Computed values

| compound | symmetry | system | method | remark | electron effective mass m* [m_0] | experiment |
|---|---|---|---|---|---|---|
| H2CdSiO4 | Pm | - | DFT-LDA | - | 0.35 | - |
| AlGaP2 | R3m | +1.5% [1-100] uniaxial strain | DFT (PBE) | doubtful | 0.32 | - |
| LaO4Ta | P2/c | under +2.25% shear between [001] and [010] | DFT (PBE) | doubtful: the k-points may have missed a band edge, or a crossing of bands | 1.83 | - |
| GeSe4Sn | I-4 | (001)-plane biaxial strain: +1.5% | DFT (PBE) | - | 0.29 | - |
| RbNiCl3 | P63/mmc | -0.75% biaxial strain in the (0001) plane | DFT (PBE) | doubtful | 3.37 | - |
| O2Si | C2/c | -0.8% [001] uniaxial strain | PW91 | - | 0.55 | O2Si (amorphous): electron mass = 0.5 m_e (film, tunnelling effective mass, thermally grown thin oxide, Fowler-Nordheim tunnelling) |
| S3Se3Sn2Ti | P3m1 | ε_biax = +2.4% in the (0001) plane, all other strains zero | PBE+D3(BJ) | doubtful | 0.81 | - |
| CNa2O3 | C2/m | (001)-plane biaxial strain: -1.5% | mBJ | - | 2.98 | - |
| Br3ISr2 | P-6m2 | - | DFT (PBEsol) | - | 0.42 | - |
| YIn4N5 | I4/m | -1.5% biaxial strain in the (001) plane | DFT (r2SCAN) | - | 0.14 | - |
| GaN3Y2 | I4/mmm | - | DFT (PBEsol) | - | 0.24 | - |
| YBi2O4Cl | P4/mmm | +2.25% uniaxial strain along [001] | revTPSS | - | 0.26 | - |
| GeO4Zr | P-4m2 | - | DFT-LDA | - | 0.27 | - |
| O8ScSi2Ta | I-4 | - | DFT (PBE) | doubtful | 5.63 | - |
| LiAlS2 | R3m | - | optB88-vdW | - | 0.26 | - |
| Bi2BrCl4I | - | atomically thin sheet | GLLB-SC | - | 0.76 | - |
| B1 ClLi | - | (110)-plane biaxial strain: +4.5% | DFT (r2SCAN) | - | 0.47 | - |
| Ba2H3NO6 | P-62m | +1% [0001] uniaxial strain | PBE+D4 | - | 3.99 | - |
| GeHfO8TiZr | I-4 | (001)-plane biaxial strain: +0.8% | DFT (PBEsol) | - | 2.41 | - |
| I4PbSn | R-3m | (0001)-plane biaxial strain: +1.5% | rev-vdW-DF2 | - | 0.34 | - |
| Hf2PtS8Sn | P2/m | - | PBE+D3(BJ) | doubtful | 0.50 | - |
| Cd4S2SeTe | Cm | - | DFT (PBE) | - | 0.09 | - |
| Cu3NbSe2S2 | Cmm2 | -0.5% biaxial strain in the (001) plane | GLLB-SC | doubtful | 1.13 | - |
| ceria (CeO2) | - | (111)-plane biaxial strain: -1% | DFT-LDA | doubtful | 3.25 | - |
| BGa2N4Y | P3m1 | cell parameters taken from ScGa2BN4 | DFT (PBE) | - | 0.27 | - |
| neighborite (F3MgNa) | - | +1.5% [100] uniaxial strain | PBE+D3 | - | 0.53 | - |
| GaMgO4Sc | R3m | (0001)-plane biaxial strain: -1.6% | DFT (PBEsol) | - | 0.41 | - |
| Ge2SnSiO8 | Pm | -1% biaxial strain in the (001) plane | DFT (PBEsol) | - | 0.26 | - |
| gamma-CuI | F-43m | +2% biaxial strain in the (111) plane | RPBE+U | - | 0.20 | unstrained CuI (F-43m): electron mass = 0.33 m_e (from emission band temperature shift, exciton-electron collision emission) |
| cubic perovskite AlLaO3 | - | - | DFT (PBE) | - | 0.56 | - |
| F6KNaZn2 | Fm-3m | -1.5% [001] uniaxial strain | LAK | - | 0.47 | - |
| Hf3N2O3 | Cmcm | at 8 GPa | rSCAN | doubtful: the result may have an error that comes from the set-up or the analysis | 1.22 | - |